An O atom (of a hydroxyl; neighbours Zn at 2.05 Å (which has 5 O), In at 2.21 Å (5 O), In at 2.37 Å (6 O); H at 0.981 Å; 0.98 Å from the defect) at interstitial H (charge +1; as a hydroxyl; nearest metals In at 2.6 Å, In at 2.6 Å, Zn at 2.8 Å, In at 2.8 Å and Zn at 3.0 Å) in low-density amorphous InGaZnO4 (4.75 g/cm³) was studied in LAK on r2SCAN geometries (remark: such values missed their lab check; a learned potential made the glass), where its nuclear quadrupole coupling constant C_Q of ¹⁷O equals -6.68 MHz and its asymmetry parameter of the nuclear quadrupole interaction equals 0.53.